With HSE06@PBE, we obtain for HfZrO4 in P21/m (+1% biaxial strain in the (001) plane) a calculated bandgap energy of 6.26 eV.